Computed values

| crystal | space group | case | method | remark | result |
|---|---|---|---|---|---|
| rock-salt MgO with 8 Cd for Mg in 16 formula units | - | one quasi-random cell, stress-free, space group P1, pseudocubic axes a ≤ b ≤ c, single domain at 0 K and fixed strain | PBEsol | the same calculation in r2SCAN+rVV10 missed its lab check; the gap is narrow, which makes responses unsure; r2SCAN+rVV10 misses the rise in permittivity seen in real (Be,Mg)O films | mean static permittivity 24.1; static permittivity along a 22.6; static permittivity along b 23.3; static permittivity along c 26.4 |
| O vacancy in the vicinity of the a-SiO2/a-La2O3 interface | - | 2.2 Å into the amorphous La2O3 from interface 2, at a site bonded to 4 La | r2SCAN | one site in one model; the glass itself may hold the carrier; a nearby site is lower; a lower state of another sort isn't counted; the same calculation in HSE06 missed its lab check | transition level above valence band of amorphous La2O3 (+1/0) 3.17 eV |
| bilayer of BiTeCl (Cl-Bi-Te from the bottom) on BiTeCl (Te-Bi-Cl from the bottom) in AbC AcB stacking | - | sites lettered from the bottom, anions in capitals | rev-vdW-DF2 | not checked against measurements; sensitive to the choice of valence shells | interlayer spacing between the facing atomic planes 2.672 Å |
| inward diffusion of O at the Pd(111) surface | - | the most weakly bound atom of an adsorbed layer of 10.1 O atoms/nm² (6 per cell), with the others left on the surface, from its most stable site up to 2.15 Å deep to that 2.15 to 4.3 Å deep | RPBE on rescaled rev-vdW-DF2 geometries | not checked against measurements; a host atom moved far off its site; metastable, as a structure with a displaced host atom lies lower; the saddle leads to a state with another adatom moved; not the effective barrier, as the route passes a lower minimum that would trap the atom | energy of the saddle point relative to the starting site (without zero-point energy) 1.14 eV |
| aqueous reaction of OH⁻ and N(CH3)4⁺ with SiH(OH)2-NHSiH3 (a model cluster for Si3N4) that breaks the Si–N bond | - | 3 further explicit waters, etchant at 1 mol/L, its parts already together, associative path | LC-ωPBE-D3(BJ)/SMD//B3LYP-D4 | this method missed its lab check | Gibbs energy of the reactant complex relative to the separated reactants (25 °C) -18.1 kJ/mol; Gibbs energy of the first transition state relative to the separated reactants (Si-O forms, 25 °C) 37.8 kJ/mol; Gibbs energy of the intermediate relative to the separated reactants (adduct, 25 °C) 1.9 kJ/mol; Gibbs energy of the second transition state relative to the separated reactants (Si-N breaks and 2 H transfers, 25 °C) 42.0 kJ/mol; Gibbs energy of the product complex relative to the separated reactants (25 °C) -35.8 kJ/mol |
| I adsorbed on clean Ru(10-10), coverage 8.7 nm⁻² | - | 0.92 nm² cell | r²SCAN+rVV10 | its electronic state is in doubt; r2SCAN+rVV10's magnetism here may be an artefact | mean Bader charge before the modification (surface Ru bonded to 1 I of the added atoms) -0.04 e; mean Bader charge after the modification (surface Ru bonded to 1 I of the added atoms) 0.07 e; mean length of the intact back bonds to Ru before the modification (surface Ru bonded to 1 I of the added atoms) 2.637 Å; mean length of the intact back bonds to Ru after the modification (surface Ru bonded to 1 I of the added atoms) 2.646 Å |
| baddeleyite-type HfO2 | - | vanadium-on-Hf substitution, charge 0, spin 1/2, about C1 symmetry, nucleus: Hf with 7 O at 2.03 to 2.26 Å, 3.19 Å from the atom with the most spin | PBEsol on HSE06 geometries | hardly checked against measurements for such a metal; the isotropic part lacks core polarization | isotropic ¹⁷⁷Hf hyperfine coupling a 11.0 MHz; axial ¹⁷⁷Hf hyperfine coupling b (A∥ = a + 2b) 0.49 MHz |
| amorphous indium zinc oxide with an atomic In:Zn ratio of 2:1 | - | 10 O atoms (those within 4 Å of the defect) at interstitial H (charge -1; as H on metal; nearest metals In at 1.7 Å, Zn at 1.8 Å, In at 2.1 Å, In at 3.3 Å and In at 3.4 Å) | r2SCAN | not checked against measurements; a learned potential made the glass; usually not the lowest form at this charge; without the cell's charged background, about 0.2 eV higher per unit of positive charge | mean initial-state O 1s binding-energy shift (relative to the same atoms without the defect) -0.19 eV |
| wurtzite GaN with 4.17% Be and 4.17% Hf on the cation sublattice | - | stress-free, one quasi-random Ga44Be2Hf2N48 cell, single domain | PBEsol | the same calculation in r2SCAN+rVV10 missed its lab check | piezoelectric constant d33 3.1 pm/V; piezoelectric constant d31 -1.6 pm/V; piezoelectric constant d15 -3.1 pm/V; piezoelectric constant d33,f of a clamped film (along c) 2.23 pm/V |
| Si–Si cleavage step in silicon wet etching by aqueous HF2⁻ with NH4⁺ (cluster model SiF3-SiH3) | - | 3 further explicit waters, etchant at 1 mol/L, its parts already together, associative path | ωB97M-V/C-PCM//B3LYP-D4 | this method missed its lab check | Gibbs energy of the first transition state relative to the separated reactants (Si-F forms and H transfer, 25 °C) 22.3 kJ/mol; Gibbs energy of the first intermediate relative to the separated reactants (adduct, 25 °C) -4.7 kJ/mol; Gibbs energy of the second transition state relative to the separated reactants (Si-F forms and H transfer, 25 °C) 22.3 kJ/mol; Gibbs energy of the second intermediate relative to the separated reactants (adduct, 25 °C) 14.5 kJ/mol; Gibbs energy of the third transition state relative to the separated reactants (Si-Si breaks and H transfer, 25 °C) 63.0 kJ/mol; Gibbs energy of the product complex relative to the separated reactants (25 °C) -148.8 kJ/mol |
| unpassivated In0.5Ga0.5As(110) surface | - | etch step CH2F2(g) → CH2F (on 1 As) + F (on 1 Ga) (CH2F2 breaking its C-F bond), 1.46 nm² cell | HSE06-D3(BJ)//r²SCAN+rVV10 | not checked against measurements; the alloy is an ordered stand-in | adsorption energy before reaction (negative if bound) -0.36 eV; reaction energy (from the separated reactants to the product) -0.92 eV |
| ordered Ga0.5Al0.5Sb | P-4m2 | K_Al, an ordered alloy, with the pure elements as reservoirs | rev-vdW-DF2 with HSE06 band edges | not converged with the cell's size; not checked against measurements | formation energy with Fermi level in mid gap 2.27 eV; most stable charge with Fermi level in mid gap -2 e |
| O vacancy in the vicinity of the a-HfO2/a-La2O3 interface | - | 0.5 Å into the amorphous La2O3 from interface 1, total charge +2, reaction: among the atoms of H in the O vacancy + H on a nearby anion, a step that breaks La-O, La-O, La-O, La-O, La-H, Hf-O, Hf-H and O-H and forms La-H, La-O, La-O, La-O, La-H, La-H, O-H, Hf-O and Hf-H | r²SCAN + transition-state theory with a kT/h prefactor | one path at one site in one model; a more direct path may be much lower; may include a change elsewhere in the stack; the reactants have a lower arrangement; not checked against measurements | log10 of the zero-point-corrected forward rate per second (at 125 °C) 3.3; log10 of the zero-point-corrected forward rate per second (at 400 °C) 7.5 |
| NH2/H-terminated GaN(10-10) (one NH2 on each surface Ga, one H on each surface N) | - | band of the N-H stretch of hydrogen-bonded NH2 bonded to Ga (one mode per cell) at the reacting site after the step N-H* + SiMe3(NMe2) → N-SiMe3* + HNMe2, 1.0 nm² cell | r²SCAN+rVV10 | the product may have lower forms; rough for a hydrogen-bonded group | anharmonic wavenumber (Morse estimate) 3218 cm-1 |
| clean Si(001)-2×1 | - | band of the wag of H bonded to Ge and Si (mixed with the torsion of GeH2 bonded to Ge; one mode per cell) at the reacting site after the step Ge2H6(g) → Ge2H5* + H* (at neighbouring atoms of two dimers in one row (bare Si and bare Ge)), 2.4 nm² cell | rev-vdW-DF2 | not checked against measurements; the product may have lower forms | infrared intensity (per cell, field normal to the surface) 0.1 km/mol |
| amorphous indium gallium oxide with an atomic In:Ga ratio of 1:2 | - | O atom (neighbours Ga at 1.82 Å (which has 5 O), Ga at 1.85 Å (4 O), In at 2.09 Å (6 O); 3.66 Å from the defect) at interstitial H (charge -1; as H on metal; nearest metals Ga at 1.5 Å, Ga at 1.9 Å, Ga at 2.8 Å, In at 3.0 Å and Ga at 3.1 Å) | r2SCAN | such values missed their lab check; a learned potential made the glass; usually not the lowest form at this charge | quadrupole coupling C_Q of ¹⁷O 4.76 MHz; field-gradient asymmetry η 0.38 |